{"formula": "chalcostibite CuSbS2", "case": "[010] axis strained uniaxially by -3.6%", "xc": "r²SCAN", "energy relative to the unstrained cell [meV/atom]": 7.598, "uniaxial stress, positive in tension [GPa]": -3.220}
{"formula": "B11 TiAg", "case": "[110] axis strained uniaxially by +0.8%", "xc": "EAM (force field)", "energy relative to the unstrained cell [meV/atom]": 0.193, "uniaxial stress, positive in tension [GPa]": 0.312}
{"formula": "RhPd4Zn5", "sg": "P4/mmm", "case": "uniaxial strain ∥ [001]: +3%, transverse dimensions constant", "xc": "MACE-MPA-0 (machine-learned potential)", "energy relative to the unstrained cell [meV/atom]": 5.453, "uniaxial stress, positive in tension [GPa]": 3.885}
{"formula": "MnRh2In", "sg": "P4/mmm", "case": "(001) biaxial strain, ε = -2%", "xc": "SevenNet-0 (machine-learned potential)", "energy relative to the unstrained cell [meV/atom]": 3.724, "mean in-plane stress, positive in tension [GPa]": -1.744}
{"formula": "MgCu2O3", "sg": "Pmmn", "case": "-1% uniaxial strain along [100]", "xc": "PBEsol", "energy relative to the unstrained cell [meV/atom]": 0.959, "uniaxial stress, positive in tension [GPa]": -2.851}
{"formula": "RbCr5S8", "sg": "C2/m", "case": "(001) biaxial strain, ε = +0.5%", "xc": "PET-OMat-S (machine-learned potential)", "energy relative to the unstrained cell [meV/atom]": 0.384, "mean in-plane stress, positive in tension [GPa]": 0.635}
{"formula": "TiW2Al5", "sg": "P4/mmm", "case": "uniaxial strain ∥ [110]: +1%, transverse dimensions constant", "xc": "MACE-MPA-0 (machine-learned potential)", "energy relative to the unstrained cell [meV/atom]": 1.383, "uniaxial stress, positive in tension [GPa]": 2.922}
{"formula": "YZnAl", "sg": "P6_3/mmc", "case": "-3.6% (0001) biaxial strain, out-of-plane dimension fixed", "xc": "SG4", "energy relative to the unstrained cell [meV/atom]": 37.65, "mean in-plane stress, positive in tension [GPa]": -9.075}